First-principles data

vdW-DF-cx run on Ti3MoAl8 (space group Imm2) finished: near-Fermi-level density of states (DOS, window half-width ≈ 0.4 eV) = 0.566 states/eV per atom